According to strained cells' levels (r2SCAN, without spin-orbit coupling), GeSbTe3 in Pc, monoclinic has a valence-band deformation potential of 1.1 eV.
According to strained cells' levels (r2SCAN, without spin-orbit coupling), HgZnTe2 in R3m, rhombohedral (temperature: 600, bands: hse06, carriers: holes, doping: 19) has a valence-band deformation potential of 2.9 eV.
At the strained cells' levels (r2SCAN, without spin-orbit coupling) level, monoclinic gallium(II) telluride shows a valence-band deformation potential of 2.1 eV.
According to strained cells' levels (r2SCAN, without spin-orbit coupling), delafossite CuRhO2 (temperature: 600, bands: hse06, carriers: holes, doping: 19) has a valence-band deformation potential of 3.2 eV.
According to strained cells' levels (r2SCAN, without spin-orbit coupling), AgCu2VSe4 in P-42m, tetragonal (temperature: 600, bands: hse06, carriers: holes, doping: 19) has a valence-band deformation potential of 1.0 eV.
According to strained cells' levels (r2SCAN, without spin-orbit coupling), AuAlSnTe4 in I-4, tetragonal (temperature: 600, bands: hse06, carriers: holes, doping: 19) has a valence-band deformation potential of 2.5 eV.
According to strained cells' levels (r2SCAN, without spin-orbit coupling), La3Au3Bi3As in R3c, rhombohedral (temperature: 900, bands: hse06, carriers: holes, doping: 19) has a valence-band deformation potential of 1.0 eV.
At the strained cells' levels (r2SCAN, without spin-orbit coupling) level, CuTaWSe4 in Pmn21, orthorhombic (temperature: 600, bands: hse06, carriers: holes, doping: 19) shows a valence-band deformation potential of 3.1 eV.
At the strained cells' levels (r2SCAN, without spin-orbit coupling) level, half-Heusler yttrium platinum antimonide (temperature: 900, bands: hse06, carriers: holes, doping: 19) shows a valence-band deformation potential of 2.1 eV.
At the strained cells' levels (r2SCAN, without spin-orbit coupling) level, AgAuAs2Te2 in Cc (temperature: 600, bands: hse06, carriers: holes, doping: 19) shows a valence-band deformation potential of 2.7 eV.
At the strained cells' levels (r2SCAN, without spin-orbit coupling) level, K2Zn3Sn2Sb6 in I-43m, cubic (temperature: 600, bands: hse06, carriers: holes, doping: 19) shows a valence-band deformation potential of 3.6 eV.
At the strained cells' levels (r2SCAN, without spin-orbit coupling) level, Sc2S3 in Fddd shows a valence-band deformation potential of 1.4 eV.